Computed values

We ran WC on L12 PdCu3 (remark: doubtful) and found that its average electron speed at the Fermi level is 6.912 10⁵ m/s.